Simulation summary

| Formula | Case | Functional | Remark | Result |
|---|---|---|---|---|
| non-crystalline Ga-Zn oxide of metal composition Ga:Zn = 5:1 | O atom (bonded to 3 Ga; 3.38 Å from the defect) at an O vacancy with one H 2.2 Å away (charge -1; as H on metal; the missing O was bonded to 2 Ga and 1 Zn; the metals nearest to the vacant site are Ga at 1.6 Å, Ga at 1.7 Å, Zn at 2.4 Å, Ga at 3.0 Å and Ga at 3.1 Å) | LAK on r2SCAN geometries | such values missed their lab check; a learned potential made the glass; metals trap two of the electrons | C_Q(¹⁷O) 4.60 MHz |
| In-Ga-Zn oxide (amorphous, 3:2:1 metal atomic ratio) | O atom (bonded to 4 In; 3.24 Å from the defect) at interstitial H (charge +1; as a hydroxyl; nearest metals Ga at 2.4 Å, Ga at 2.6 Å, Ga at 2.6 Å, In at 2.6 Å and In at 2.9 Å) | r²SCAN | such values missed their lab check; a learned potential made the glass | C_Q(¹⁷O) 3.68 MHz; η_Q 0.58 |
| In-Ga-Zn oxide (amorphous, 1:3:6 metal atomic ratio) | O atom (bonded to 2 Ga and 1 Zn; 3.10 Å from the defect) at an O vacancy holding one H (charge -1; as H on metal; the missing O was bonded to 1 Ga and 3 Zn; nearest metals Zn at 1.5 Å, Ga at 1.7 Å, Zn at 2.0 Å, Zn at 2.3 Å and Ga at 3.4 Å) | HSE06 on r2SCAN geometries | such values missed their lab check; a learned potential made the glass; metals trap two of the electrons, and in HSE06 such forms are almost never as stable as charge +1; the sign means little, as η is near 1 | C_Q(¹⁷O) 4.67 MHz |
| amorphous In-Ga-Zn oxide (In:Ga:Zn = 2:1:1) | O atom (bonded to 2 In, 1 Ga and 1 Zn; 3.83 Å from the defect) at interstitial H (charge +1; as a hydroxyl; nearest metals Zn at 2.5 Å, In at 2.6 Å, Zn at 2.7 Å, Ga at 2.9 Å and Zn at 2.9 Å) | HSE06 on r2SCAN geometries | such values missed their lab check; a learned potential made the glass; includes a lasting rearrangement of the glass | C_Q(¹⁷O) -3.88 MHz |
| amorphous In-Ga oxide (In:Ga = 2:1) | O atom (bonded to 2 In and 1 Ga; to 3 In and 1 Ga without the defect; 2.65 Å from the defect) at an O vacancy holding one H (charge -1; as H on metal; the missing O was bonded to 1 In and 2 Ga; nearest metals In at 1.7 Å, Ga at 1.9 Å, Ga at 2.4 Å, In at 3.2 Å and Ga at 3.4 Å) | HSE06 on r2SCAN geometries | such values missed their lab check; a learned potential made the glass; it may ionize in a larger cell; metals trap two of the electrons, and in HSE06 such forms are almost never as stable as charge +1 | C_Q(¹⁷O) 5.23 MHz |
| non-crystalline Ga-Zn oxide of metal composition Ga:Zn = 1:1 | O atom (bonded to 2 Ga and 1 Zn; 3.24 Å from the defect) at interstitial H (charge +1; as a hydroxyl; nearest metals Ga at 2.4 Å, Zn at 2.6 Å, Zn at 2.6 Å, Ga at 2.6 Å and Zn at 2.7 Å) | r²SCAN | such values missed their lab check; a learned potential made the glass | C_Q(¹⁷O) 5.38 MHz; η_Q 0.38 |
| non-crystalline In-Zn oxide of metal composition In:Zn = 1:3 | O atom (bonded to 1 In and 3 Zn at 1.95 to 2.28 Å) (the lower in coupling of 2 such), defect-free, quenched sample 5 | r²SCAN | such values missed their lab check; a learned potential made the glass | C_Q(¹⁷O) 2.81 MHz; η_Q 0.83 |
| non-crystalline In-Zn oxide of metal composition In:Zn = 2:1 | O atom (bonded to 4 In; 3.50 Å from the defect) at an O vacancy holding one H (charge -1; as H on metal; the missing O was bonded to 2 In and 1 Zn; nearest metals In at 1.4 Å, In at 2.0 Å, Zn at 3.1 Å, Zn at 3.2 Å and In at 3.7 Å) | HSE06 on r2SCAN geometries | such values missed their lab check; a learned potential made the glass; metals trap two of the electrons, and in HSE06 such forms are almost never as stable as charge +1; includes a lasting rearrangement of the glass | C_Q(¹⁷O) 1.03 MHz |
| non-crystalline Ga-Zn oxide of metal composition Ga:Zn = 2:1 | O atom (bonded to 2 Ga and 2 Zn; 3.06 Å from the defect) at interstitial H (charge -1; as a hydroxyl; nearest metals Ga at 2.4 Å, Zn at 2.7 Å, Ga at 2.7 Å, Ga at 3.0 Å and Zn at 3.1 Å) | LAK on r2SCAN geometries | such values missed their lab check; a learned potential made the glass; metals trap two of the electrons | C_Q(¹⁷O) 3.72 MHz |
| In-Ga-Zn oxide (amorphous, 2:3:1 metal atomic ratio) | O atom (bonded to 1 In, 1 Ga and 1 Zn at 1.80 to 2.11 Å), defect-free, quenched sample 8 | HSE06 on r2SCAN geometries | such values missed their lab check; a learned potential made the glass | C_Q(¹⁷O) 3.69 MHz |
| In-Ga-Zn oxide (amorphous, 1:4:1 metal atomic ratio) | O atom (bonded to 3 Ga; 2.66 Å from the defect) at an O vacancy (charge 0; the missing O was bonded to 3 Ga; nearest metals Ga at 1.4 Å, Ga at 1.7 Å, Ga at 2.0 Å, Ga at 3.3 Å and Ga at 3.7 Å) | r²SCAN | such values missed their lab check; a learned potential made the glass; includes a lasting rearrangement of the glass | C_Q(¹⁷O) 6.31 MHz; η_Q 0.58 |
| non-crystalline In-Ga oxide of metal composition In:Ga = 1:1 | O atom (bonded to 2 In and 1 Ga at 1.90 to 2.14 Å), defect-free, quenched sample 6 | HSE06 on r2SCAN geometries | such values missed their lab check; a learned potential made the glass | C_Q(¹⁷O) 6.23 MHz |
| amorphous In-Ga-Zn oxide (In:Ga:Zn = 2:1:2) | O atom (bonded to 2 In and 1 Ga; 3.36 Å from the defect) at an O vacancy (charge 0; the missing O was bonded to 2 Ga and 1 Zn; nearest metals Ga at 1.3 Å, Zn at 1.9 Å, Ga at 2.7 Å, Zn at 2.8 Å and In at 3.4 Å) | LAK on r2SCAN geometries | such values missed their lab check; a learned potential made the glass; includes a lasting rearrangement of the glass | C_Q(¹⁷O) 6.33 MHz |
| In-Ga-Zn oxide (amorphous, 2:1:3 metal atomic ratio) | O atom (bonded to 1 In, 1 Ga and 2 Zn at 1.94 to 2.27 Å), defect-free, quenched sample 6 | HSE06 on r2SCAN geometries | such values missed their lab check; a learned potential made the glass; the sign means little, as η is near 1 | C_Q(¹⁷O) -2.06 MHz |
| Ga2O3 with an amorphous structure | O atom (bonded to 4 Ga; 3.67 Å from the defect) at an O vacancy holding one H (charge -1; as H on metal; the missing O was bonded to 3 Ga; nearest metals Ga at 1.5 Å, Ga at 1.7 Å, Ga at 2.0 Å, Ga at 3.1 Å and Ga at 3.3 Å) | LAK on r2SCAN geometries | such values missed their lab check; a learned potential made the glass; metals trap two of the electrons | C_Q(¹⁷O) 1.41 MHz |
| amorphous In-Ga oxide (In:Ga = 1:5) | O atom (bonded to 1 In and 2 Ga; 2.73 Å from the defect) at an O vacancy holding one H (charge -1; as H on metal; the missing O was bonded to 3 Ga; nearest metals Ga at 1.8 Å, Ga at 1.8 Å, Ga at 2.0 Å, Ga at 3.3 Å and Ga at 3.6 Å) | HSE06 on r2SCAN geometries | such values missed their lab check; a learned potential made the glass; metals trap two of the electrons, and in HSE06 such forms are almost never as stable as charge +1 | C_Q(¹⁷O) 4.89 MHz |
| amorphous Ga-Zn oxide (Ga:Zn = 1:2) | O atom (bonded to 1 Ga and 2 Zn; 3.51 Å from the defect) at an O vacancy holding one H (charge -1; as H on metal; the missing O was bonded to 1 Ga and 2 Zn; nearest metals Zn at 1.4 Å, Ga at 1.6 Å, Zn at 2.3 Å, Zn at 3.2 Å and Zn at 3.3 Å) | LAK on r2SCAN geometries | such values missed their lab check; a learned potential made the glass; metals trap two of the electrons, and in HSE06 such forms are almost never as stable as charge +1 | C_Q(¹⁷O) 3.17 MHz |
| non-crystalline Ga-Zn oxide of metal composition Ga:Zn = 1:5 | O atom (bonded to 4 Zn; 3.54 Å from the defect) at an O vacancy (charge +2; the missing O was bonded to 1 Ga and 2 Zn; nearest metals Zn at 2.2 Å, Zn at 2.3 Å, Ga at 2.7 Å, Ga at 3.1 Å and Zn at 3.3 Å) | HSE06 on r2SCAN geometries | such values missed their lab check; a learned potential made the glass; includes a lasting rearrangement of the glass | C_Q(¹⁷O) 2.56 MHz |
| non-crystalline In-Zn oxide of metal composition In:Zn = 5:1 | O atom (bonded to 3 In; 3.75 Å from the defect) at an O vacancy holding two H (charge +2; as one H on metal and a hydroxyl; the missing O was bonded to 3 In; nearest metals In at 1.9 Å, In at 2.2 Å, In at 2.7 Å, In at 3.1 Å and In at 3.3 Å) | HSE06 on r2SCAN geometries | such values missed their lab check; a learned potential made the glass | C_Q(¹⁷O) 5.16 MHz |
| amorphous In-Ga-Zn oxide (In:Ga:Zn = 3:1:1) | O atom (bonded to 2 In, 1 Ga and 1 Zn at 1.90 to 2.28 Å), defect-free, quenched sample 6 | r²SCAN | such values missed their lab check; a learned potential made the glass; the sign means little, as η is near 1 | C_Q(¹⁷O) 1.95 MHz; η_Q 0.96 |
| In-Ga-Zn oxide (amorphous, 10:1:1 metal atomic ratio) | O atom (bonded to 4 In; 2.53 Å from the defect) at an O vacancy (charge +2; the missing O was bonded to 2 In and 1 Ga; nearest metals Ga at 1.3 Å, In at 2.4 Å, In at 2.5 Å, Zn at 2.9 Å and In at 3.3 Å) | HSE06 on r2SCAN geometries | such values missed their lab check; a learned potential made the glass; includes a lasting rearrangement of the glass | C_Q(¹⁷O) 3.33 MHz |
| In-Ga-Zn oxide (amorphous, 1:3:2 metal atomic ratio) | O atom (bonded to 1 In, 2 Ga and 1 Zn; 3.31 Å from the defect) at an O vacancy with one H 3.9 Å away (charge -1; as H on metal; the missing O was bonded to 2 Ga and 1 Zn; the metals nearest to the vacant site are Zn at 1.2 Å, Ga at 1.8 Å, Ga at 2.2 Å, Zn at 3.1 Å and Zn at 3.6 Å) | LAK on r2SCAN geometries | such values missed their lab check; a learned potential made the glass; metals trap two of the electrons, and in HSE06 such forms are almost never as stable as charge +1; includes a lasting rearrangement of the glass | C_Q(¹⁷O) 2.68 MHz |
| In-Ga-Zn oxide (amorphous, 5:1:3 metal atomic ratio) | O atom (bonded to 3 In; 3.47 Å from the defect) at an O vacancy holding one H (charge -1; as H on metal; the missing O was bonded to 3 In and 1 Zn; nearest metals In at 1.6 Å, In at 2.0 Å, Zn at 2.1 Å, In at 2.7 Å and In at 3.4 Å) | HSE06 on r2SCAN geometries | such values missed their lab check; a learned potential made the glass; it may ionize in a larger cell; metals trap two of the electrons, and in HSE06 such forms are almost never as stable as charge +1 | C_Q(¹⁷O) 5.15 MHz |
| amorphous In-Zn oxide (In:Zn = 1:1) | O atom (bonded to 2 In and 2 Zn; 3.61 Å from the defect) at interstitial H (charge +1; as a hydroxyl; nearest metals In at 2.6 Å, Zn at 2.6 Å, In at 2.6 Å, In at 2.7 Å and In at 3.2 Å) | LAK on r2SCAN geometries | such values missed their lab check; a learned potential made the glass | C_Q(¹⁷O) 2.75 MHz |
| non-crystalline In-Zn oxide of metal composition In:Zn = 1:5 | O atom (bonded to 4 Zn; 3.84 Å from the defect) at interstitial H (charge -1; as a hydroxyl; nearest metals Zn at 2.4 Å, Zn at 2.4 Å, Zn at 2.4 Å, Zn at 2.6 Å and Zn at 2.7 Å) | r²SCAN | such values missed their lab check; a learned potential made the glass; metals trap two of the electrons, and in HSE06 such forms are almost never as stable as charge +1; includes a lasting rearrangement of the glass | C_Q(¹⁷O) 2.84 MHz; η_Q 0.63 |
| non-crystalline In-Zn oxide of metal composition In:Zn = 1:2 | O atom (bonded to 1 In and 2 Zn; to 2 In and 2 Zn without the defect; 2.56 Å from the defect) at an O vacancy with two H 4.1 and 4.2 Å away (charge 0; as two H on metals; the missing O was bonded to 4 In; the metals nearest to the vacant site are In at 2.3 Å, In at 2.6 Å, In at 2.6 Å, In at 2.8 Å and Zn at 3.0 Å) | r²SCAN | such values missed their lab check; a learned potential made the glass | C_Q(¹⁷O) 4.44 MHz; η_Q 0.85 |
| non-crystalline In-Ga oxide of metal composition In:Ga = 3:1 | O atom (bonded to 3 In; 2.65 Å from the defect) at an O vacancy holding two H (charge 0; as two H on metals; the missing O was bonded to 3 In and 1 Ga; nearest metals In at 2.1 Å, Ga at 2.2 Å, In at 2.3 Å, In at 2.4 Å and In at 3.3 Å) | LAK on r2SCAN geometries | such values missed their lab check; a learned potential made the glass | C_Q(¹⁷O) 4.37 MHz |
| a-InGaZnO4 (cooling rate 3 K/ps) | O atom (neighbours Ga at 1.81 Å (which has 5 O), Ga at 1.83 Å (3 O), In at 2.17 Å (5 O); 3.46 Å from the defect) at an O vacancy holding one H (charge -1; as H on metal; the missing O was bonded to 3 Ga; nearest metals Ga at 1.7 Å, Ga at 2.0 Å, Ga at 2.2 Å, Ga at 3.0 Å and Zn at 3.3 Å) | r²SCAN | such values missed their lab check; a learned potential made the glass; metals trap two of the electrons, and in HSE06 such forms are almost never as stable as charge +1 | C_Q(¹⁷O) 4.06 MHz; η_Q 0.57 |
| In2O3 with an amorphous structure | O atom (bonded to 4 In; to 3 In without the defect; 2.68 Å from the defect) at interstitial H (charge -1; as a hydroxyl; nearest metals In at 2.5 Å, In at 2.6 Å, In at 2.8 Å, In at 2.8 Å and In at 3.0 Å) | LAK on r2SCAN geometries | such values missed their lab check; a learned potential made the glass; it may ionize in a larger cell; metals trap two of the electrons, and in HSE06 such forms are almost never as stable as charge +1; includes a lasting rearrangement of the glass | C_Q(¹⁷O) 2.00 MHz |
| In-Ga-Zn oxide (amorphous, 4:1:1 metal atomic ratio) | O atom (bonded to 3 In; 3.49 Å from the defect) at interstitial H (charge +1; as a hydroxyl; nearest metals In at 2.6 Å, In at 2.7 Å, In at 2.7 Å, In at 3.0 Å and In at 3.1 Å) | LAK on r2SCAN geometries | such values missed their lab check; a learned potential made the glass | C_Q(¹⁷O) 3.10 MHz |